crystal, symmetry, method, DOS at the Fermi level [per eV per atom]
In3AgBa2, Cm, r²SCAN, 0.62
Mn5Co6Ga, Cmmm, r²SCAN, 0.59